First-principles data

CsY2TlTe4 in #187 was studied in HLE16, where its average high-frequency dielectric constant equals 6.115 and its n_avg (long-wavelength limit, mean over directions) equals 2.473.
Within HSE06, TaNi6Si4 in #187 is found to have a mean atomic volume of 12 Å³/atom.
Ta4AuIn3 in #123 was studied in PBEsol, where its elastic constant C33 equals 229.3 GPa, its elastic constant C44 equals 83.41 GPa, its Poisson's ratio (Hill) equals 0.346, its isotropic aggregate V_P equals 4.066 km/s, its isotropic aggregate V_S equals 1.971 km/s and its Θ_D (elastic) equals 249.6 K.
Within PET-OMAD-S (machine-learned potential), Mg3Ga in #221 is found to have a bulk modulus K of 40 GPa.
Within SCAN, ZrGaAl2 in #139 (external pressure of 10 GPa) is found to have a mean atomic volume of 16 Å³/atom.
In2BSb3 in #119 was studied in PBEsol, where its mean atomic volume equals 28 Å³/atom.
Al8Si in I4/mmm was studied in AM05, where its N(E) within ~0.2 eV of E_F equals 0.406 states/eV per atom.
LiNaGeF6 in #149 was studied in r2SCAN, where its lowest q = 0 optical phonon frequency ν_opt (minus sign if imaginary) equals 124.3 cm-1, its average high-frequency dielectric constant equals 1.911, its n_avg (long-wavelength limit, mean over directions) equals 1.383 and its birefringence Δn (n_e − n_o) equals -0.023.